Simulation summary

ωB97M-V/SMD//B3LYP-D4 with no outer waters predicts that the water-solvated [Zn(C2H6O7P2)(H2O)4] complex (octahedral, singlet, ligand bound by 2 phosphoryl O, protonated at alcohol O and phosphoryl O ×2; ligand, in any protonation state: 1-hydroxyethane-1,1-diphosphonate) has an energy of the highest occupied molecular orbital of -9.692 eV, an E_LUMO (possibly a diffuse state) of 0.421 eV, an implicit solvation energy of -271.8 kJ mol⁻¹ and a dipole moment of 20.08 D.

r²SCAN with semicore states gives a Ga atom (bonded to 4 O at 1.81 to 1.88 Å) in a-InGaZnO4 (cooling rate 3 K/ps) (pristine, quenched model 1) (remark: such values missed their lab check; a learned potential made the glass) a ⁷¹Ga QCC (C_Q) of -14.2 MHz.

PBE0-D3(BJ)//ωB97X-D3(BJ) gives the gas-phase dissociative ionization e⁻ + SnCl4(NHMe2) → SnCl4 + HNMe2⁺ + 2 e⁻ (remark: not checked against measurements) a thermochemical threshold Eth(0 K) of 8.88 eV.

HSE06 hybrid DFT predicts that oxygen vacancy near the a-Al2O3/a-In3GaZn2O8 interface (at a depth of 0.6 Å in amorphous In3GaZn2O8 from interface 2, with 1 Al, 1 Ga and 1 In nearest neighbors) (remark: one site in one model; not converged with the cell's size; a lower structure may be missing; this method missed its lab check) has a Hubbard U of the defect level, U_eff, with q = +1 as the middle charge state of -0.69 eV.

r²SCAN + Landauer transport predicts that C substituting for Si at the (110) twin boundary in MnP-type NiSi (2.94 solute atoms per nm²) (remark: this method missed its lab check on pure metals' clean boundaries) has an added area-specific resistance vs. the undoped boundary of 0.77 fΩ m², a RA product of 1.94 fΩ m², an electron reflection coefficient R (mean) of 54.0 % and a conductance per area from the Landauer formula of 0.2785 ×10¹⁵ S/m².

a mean-field microkinetic model on r²SCAN+rVV10//rev-vdW-DF2 (worse than guessing on published processes) gives thermal ALD of TaSi2 on Si-terminated TaSi2(10-12) from TaBr5, then SiH2I2 (doses: 10 Pa for 2 s then 100 Pa for 10 s, with 5 s purges) (remark: this model missed its lab check; some by-products' volatility is assumed; no growth of TaSi2; that may be false, as this functional puts deposition too far uphill) a net Si gain per ALD cycle at a substrate temperature of 200 °C of 0.00 atoms/nm², a net Ta gain per ALD cycle at a substrate temperature of 200 °C of 0.00 atoms/nm², a net Si gain per ALD cycle at a substrate temperature of 300 °C of 0.00 atoms/nm² and a net Ta gain per ALD cycle at a substrate temperature of 300 °C of 0.00 atoms/nm².

r²SCAN-D4//ωB97X-D3(BJ) predicts that RhCl3 + AlH(CH3)2 → RhHCl2 + Al(CH3)2Cl (gas-phase ligand exchange) (remark: not checked against measurements; a ground state's spin is unsure) has a ΔH of reaction at 298 K of -198.1 kJ mol⁻¹.

rev-vdW-DF2 gives CH3CHCH2 on Rh(111) (remark: this method missed its lab check on binding energies) a ΔG of adsorption at 200 °C and a pressure of 10 Pa, harmonic adsorbate model of -0.01 eV, a ΔG of adsorption at 300 °C and a pressure of 10 Pa, harmonic adsorbate model of 0.25 eV and a ΔG of adsorption at 400 °C and a pressure of 10 Pa, harmonic adsorbate model of 0.50 eV.

rev-vdW-DF2 predicts that inward diffusion of H at the Cu(111) surface (the most weakly bound atom of an adsorbed layer of 15.8 H atoms/nm² (8 per cell), with the others left on the surface, from its most stable site on the surface to that up to 2.15 Å deep) (remark: not checked against measurements) has an overall activation energy (no ZPE) of 0.48 eV, a change in the energy barrier on including zero-point energy of 0 eV and a pre-exponential factor at 300 °C of 9.8e+12 s⁻¹.

HSE06 ΔSCF on r²SCAN+rVV10 geometries gives an O atom (in BClHO; bonded to H and B; accepting an H bond from O, donating an H bond to O) of the adsorbed product of the step O-BCl2* + H2O → O-BCl(OH)* + HCl (earlier: BCl3 binds at O-H and loses Cl as HCl) on α-cristobalite SiO2(101) with 4.9 Q³ silanols/nm² (adsorption density 0.61 nm⁻²) (remark: not checked against measurements; the product may have lower forms) an O 1s BE shift from O with 2 bonded H neighbors in H2O vapor of -1.12 eV.

HSE06 on r²SCAN+rVV10 geometries predicts that monoclinic P21/c Hf0.5Zr0.5O2 with 9.38% cation-site Co doping and 4.69% of O sites vacant for charge compensation (zero stress, one Zr15Hf14Co3O61 special quasirandom structure (SQS)) (remark: not checked against measurements) has an E − E_Pca2_1 of -60.7 meV per formula unit.

ωB97M-V//r²SCAN+rVV10 predicts that the reaction O-H* + HfCl4 → O-HfCl3* + HCl at a full inhibitor layer of ethanol (bound by EtOH + OH* → C2H5O* + H2O; 4.5 per nm²), less one molecule per cell, on hydroxylated m-ZrO2(-111) with 4.5 × 10¹⁴ bridging OH/cm² (1.33 nm² surface unit cell) (remark: not checked against measurements; from a constrained structure, not a true saddle; the true top may be higher) has a saddle-point energy relative to the isolated reactants of -2.45 eV, an energy barrier with respect to the adsorbed state of 0.88 eV and an inhibitor-induced shift in transition-state energy (inhibited minus uninhibited surface, each at its best site) of -0.04 eV.

RPBE//r²SCAN+rVV10 predicts that the etch step *MoOF + *F → MoOF2(g) (the Mo is an adatom, and takes F from the terrace) on Mo(110) with 3.6 F per nm² on its terrace (1.12 nm² cell) (remark: not checked against measurements; the open-shell product is less sure) has a net reaction energy after product desorption of 3.40 eV, a desorption energy of the gaseous reaction product of 2.67 eV and a ΔE_des of the volatile product from its most stable adsorbed configuration located of 2.89 eV.

transition-state theory on r²SCAN+rVV10 predicts that the reaction O-H* + Hf(NMe2)4 → O-Hf(NMe2)3* + HNMe2 (Hf(NMe2)4 = tetrakis(dimethylamido)hafnium) at a full inhibitor layer of (dimethylamino)trimethylsilane (bound by SiMe3(NMe2) + H* → SiC3H9* + C2H7N; 2.5 per nm²) on amorphous HfO2 surface bearing 6.7 OH groups per nm² (10 Pa gas pressure, 1.19 nm² cell) (remark: not checked against measurements; a surface atom is drawn up, over an unknown barrier; one patch of a glass that a learned potential made; the top may be a constrained point on the way into the layer; with estimated vibrations) has a log10 of the back-reaction rate constant in s⁻¹ at 250 °C of 5.5.

transition-state theory on PBE0-D3(BJ) predicts that the gas-phase reaction GeH3(NCO) → GeH2 + HNCO (remark: not checked against measurements) has a common logarithm of the unimolecular rate coefficient in the high-pressure limit (s⁻¹), 200 °C of -12.9, a common logarithm of the unimolecular rate coefficient in the high-pressure limit (s⁻¹), 300 °C of -8.2 and a common logarithm of the unimolecular rate coefficient in the high-pressure limit (s⁻¹), 400 °C of -5.0.

r²SCAN+rVV10 on rescaled r²SCAN geometries predicts that the bound H–vacancy pair, with the vacancy on the Mo site, in Mo2C (molybdenum carbide) [No. 60] (hydrogen with 3 Mo and 1 C in its coordination shell) (remark: not checked against measurements) has a binding energy of interstitial hydrogen to the vacancy excluding ZPE (positive for attraction) of 0.38 eV and a trapping energy of interstitial hydrogen at the vacancy (positive if trapping is favourable, including r2SCAN zero-point energy) of 0.34 eV.

RPBE ΔSCF on r²SCAN+rVV10 geometries gives a Si atom (bonded to H and 3 C) of intact adsorbed SiHMe3 on clean C54 TiSi2(001) surface (adsorption density 0.64 nm⁻²) (remark: its lab check passed, but had no case like this; the thin slab distorts; the surface is metastable, as it has a lower form; at best metastable, as a reacted form is lower) a BE(Si 2p3/2) relative to the Fermi edge with single-line experimental calibration of 101.27 eV and a Si 2p3/2 CLS relative to the substrate component of 2.19 eV.

r2SCAN meta-GGA predicts that a freestanding 0.4-nm-thick (010)-oriented thin film of Ru2Si (ruthenium silicide) [No. 62] (number of atomic layers N = 2) (remark: this method missed its lab check on elements' work functions) has a work function of 4.69 eV.

ωB97X-D3(BJ) gives the product complex of the gas-phase ligand exchange InF3 + AlH3 → InHF2 + AlH2F (singlet) a molar entropy at 298 K and 1 bar referenced to the isolated reactants of -136.0 J/(mol K), a length of the additional In-Al bond between the two reactants of 2.88 Å, a MBO(In–Al) for the additional bond between reactants 1 and 2 of 0.18, a length of the additional In-H bond between the two reactants of 1.84 Å, a MBO(In–H) for the additional bond between reactants 1 and 2 of 0.51 and a length of the additional F-Al bond between the two reactants of 1.75 Å.

harmonic transition-state theory on r²SCAN+rVV10//rev-vdW-DF2 predicts that the reaction cymene* + O* → cyclo[C(C(CH3)2)CHCHC(CH3)CHCH]* + OH* on Ru(0001) (cymene: p-cymene) (remark: the same calculation in rev-vdW-DF2 missed its lab check on barriers) has a common logarithm of the rate constant of the forward reaction in s⁻¹ per site, at 200 °C and unit coverages of -2.4, a common logarithm of the rate constant of the forward reaction in s⁻¹ per site, at 300 °C and unit coverages of 0.4, a common logarithm of the rate constant of the forward reaction in s⁻¹ per site, at 400 °C and unit coverages of 2.4 and a log10 kb (s⁻¹ per site, unit coverages) at 300 °C of 0.9.

r2SCAN meta-GGA predicts that F trapped at a vacancy of Ni in NiAl [Pm-3m] (F next to 2 Al) has a nearest F–Al separation of 1.93 Å and a distance from F to the nearest ideal Ni lattice site (vacant) of 0.72 Å.

HISS predicts that interstitial Ti in 4H-SiC [P63mc] (net spin 0 μB at charge +4 and 1 μB at charge +3) (remark: an unsure charge correction) has a mass-weighted atomic displacement between the relaxed +4 and +3 charge states of 1.22 amu^½ Å and a maximum displacement of any atom between the q = +4 and q = +3 geometries of 0.13 Å.

one-shot HSE06 on r²SCAN+rVV10 orbitals and geometries gives an isolated Al2O3(100) slab of 6 cation layers built from the θ phase (C2/m) (Miller indices referred to a 11.8 × 2.9 × 5.6 Å cell, clean surface) (remark: not checked against measurements; the k-mesh can miss a band edge) an electron affinity (EA) based on the bulk conduction band edge, averaged over the top and bottom surfaces of 1.31 eV.

r²SCAN+rVV10 gives MeOH adsorbed on bare wurtzite ZnO(10-10) (coverage 0.75 per nm², intact) a closest bonding distance of adsorbate O to surface Zn of 2.03 Å, a minimum H···O distance of the O–H···O hydrogen bonds donated by the adsorbate of 1.57 Å, a largest O-H bond length change upon adsorption of 0.057 Å, a largest C-O bond length change upon adsorption of 0.016 Å and a largest C-H bond length change upon adsorption of -0.004 Å.